a-SiO2 with an OH site density of 4.1 sites/nm², reaction [C6H4N3]* + RuO4 → [C6H4N3]O2RuO2* at a full inhibitor layer of benzotriazole (bound by benzotriazole + OH* → C6H4N3* + H2O; 2.1 per nm²), supercell area of 1.45 nm²; HSE06-D3(BJ)//r²SCAN+rVV10 (remark: not checked against measurements; one patch of a glass that a learned potential made; the slab has a lower form); ETS − E(separated reactants): 0.00 eV; Ea from the adsorbed state: 0.69 eV; ΔE_rxn (separated reactants → adsorbed products): -1.76 eV
a-TiO2 with an OH site density of 4.1 sites/nm², reaction O-[C3H9Si]* + MoO2Cl2 → O-MoOCl2(O[C3H9Si])* at a full inhibitor layer of (dimethylamino)trimethylsilane (bound by SiMe3(NMe2) + H* → SiC3H9* + C2H7N; 3.4 per nm²), supercell area of 1.46 nm²; rev-vdW-DF2//r²SCAN+rVV10 (remark: not checked against measurements; one patch of a glass that a learned potential made); ETS − E(separated reactants): 0.90 eV; Ea from the adsorbed state: 1.31 eV; ΔE_rxn (separated reactants → adsorbed products): -0.40 eV